Calculated properties

We ran r²SCAN on LiSr3Be3(BO3)3F4 in R3m and found that its unsigned quadrupole coupling constant (QCC) of Sr is 19.2 MHz, its highest Sr NQR frequency is 3.16 MHz, its EFG tensor eigenvalue Vzz for Be is 0.73 ×10²¹ V/m², its ηQ(Be) is 0.10, its unsigned quadrupole coupling constant (QCC) of Be is 0.936 MHz and its highest Be NQR frequency is 0.469 MHz.
When BaHf2CuAs4 in Cmcm, no. 63 is calculated with r²SCAN, the unsigned quadrupole coupling constant (QCC) of Hf is 196 MHz, the highest Hf NQR frequency is 40.0 MHz, the EFG tensor eigenvalue Vzz for Cu is -2.40 ×10²¹ V/m², the ηQ(Cu) is 0.77, the unsigned quadrupole coupling constant (QCC) of Cu is 12.8 MHz and the highest Cu NQR frequency is 6.98 MHz.
We ran r²SCAN on Ti2CrRh in P4/mmm, no. 123 and found that its unsigned quadrupole coupling constant (QCC) of Cr is 10.3 MHz, its highest Cr NQR frequency is 5.17 MHz, its EFG tensor eigenvalue Vzz for Rh is 7.89 ×10²¹ V/m² and its ηQ(Rh) is 0.00.
When CaIn8Bi6 in R-3, no. 148 is calculated with r2SCAN+rVV10, the unsigned quadrupole coupling constant (QCC) of Bi is 223 MHz and the highest Bi NQR frequency is 36.9 MHz.
When La2NiRh3Ge4 in P-4m2 is calculated with r²SCAN, the unsigned quadrupole coupling constant (QCC) of Ni is 12.7 MHz and the highest Ni NQR frequency is 6.36 MHz.
We ran r2SCAN+U on K2MnNb6Cl18 in R-3, no. 148 and found that its unsigned quadrupole coupling constant (QCC) of Mn is 2.06 MHz, its highest Mn NQR frequency is 0.618 MHz, its EFG tensor eigenvalue Vzz for Nb is -7.53 ×10²¹ V/m², its ηQ(Nb) is 0.03, its unsigned quadrupole coupling constant (QCC) of Nb is 58.3 MHz and its highest Nb NQR frequency is 9.71 MHz.
When Cu2AlBSe4 in I-4, no. 82 is calculated with r²SCAN, the unsigned quadrupole coupling constant (QCC) of B is 0.018 MHz, the highest B NQR frequency is 0.009 MHz, the EFG tensor eigenvalue Vzz for Se is 20.5 ×10²¹ V/m² and the ηQ(Se) is 0.63.
We ran r²SCAN on Zr4ZnO2 in Cmcm, no. 63 and found that its unsigned quadrupole coupling constant (QCC) of O is 1.25 MHz and its highest O NQR frequency is 0.354 MHz.
We ran r²SCAN on PrCu2Ge2 in I4/mmm, no. 139 and found that its unsigned quadrupole coupling constant (QCC) of Ge is 33.2 MHz and its highest Ge NQR frequency is 5.53 MHz.
When CaPdSn6 in Amm2 is calculated with r²SCAN, the unsigned quadrupole coupling constant (QCC) of Pd is 25.2 MHz and the highest Pd NQR frequency is 6.81 MHz.
When Ba2SrPoO6 in R-3, no. 148 is calculated with r²SCAN, the unsigned quadrupole coupling constant (QCC) of Sr is 20.8 MHz, the highest Sr NQR frequency is 3.47 MHz, the EFG tensor eigenvalue Vzz for Po is 0.089 ×10²¹ V/m², the ηQ(Po) is 0.00, the EFG tensor eigenvalue Vzz for O is 10.5 ×10²¹ V/m² and the ηQ(O) is 0.13.
We ran r²SCAN on ScHfZr4Ge4 in P4/m, no. 83 and found that its unsigned quadrupole coupling constant (QCC) of Hf is 26.1 MHz, its highest Hf NQR frequency is 5.59 MHz, its EFG tensor eigenvalue Vzz for Zr is 2.15 ×10²¹ V/m², its ηQ(Zr) is 0.51, its unsigned quadrupole coupling constant (QCC) of Zr is 9.16 MHz and its highest Zr NQR frequency is 2.63 MHz.
When Pd8BiSb2 in P-1, no. 2 is calculated with r²SCAN, the unsigned quadrupole coupling constant (QCC) of Sb is 127 MHz and the highest Sb NQR frequency is 35.6 MHz.
When CaHBr in P4/nmm, no. 129 is calculated with r2SCAN+rVV10, the unsigned quadrupole coupling constant (QCC) of H is 0.0005 MHz, the highest H NQR frequency is 0.0003 MHz, the EFG tensor eigenvalue Vzz for Br is -3.89 ×10²¹ V/m², the ηQ(Br) is 0.00, the unsigned quadrupole coupling constant (QCC) of Br is 29.0 MHz and the highest Br NQR frequency is 14.5 MHz.
We ran r²SCAN on ScNbRu2 in P4/mmm, no. 123 and found that its unsigned quadrupole coupling constant (QCC) of Nb is 13.9 MHz, its highest Nb NQR frequency is 2.31 MHz, its EFG tensor eigenvalue Vzz for Ru is 0.94 ×10²¹ V/m², its ηQ(Ru) is 0.16, its unsigned quadrupole coupling constant (QCC) of Ru is 10.4 MHz and its highest Ru NQR frequency is 3.11 MHz.
We ran r2SCAN+rVV10 on Gd8CrTe13Cl in Cmc21, no. 36 and found that its unsigned quadrupole coupling constant (QCC) of Cl is 6.47 MHz and its highest Cl NQR frequency is 3.63 MHz.